Computed values

WC predicts that NbWNi$_2$Ge$_2$ (niobium tungsten nickel germanide) (space group Pmn2$_1$) (remark: doubtful: it includes the strain energy of another functional's geometry) has a ΔE$_{mix}$ vs. Pnma NbNiGe and Pnma WNiGe of -11.27 meV per atom.